DFT results

- 3R-TaSe₂ in R3m: rev-vdW-DF2 (remark: without LO-TO splitting) maximum zone-center phonon frequency (no LO-TO splitting) 246 cm⁻¹
- Mo₄W₅ in P3̄m1, strained +4.5% in shear between [11̄00] and [0001]: EAM (force field) (remark: without LO-TO splitting) maximum zone-center phonon frequency (no LO-TO splitting) 257 cm⁻¹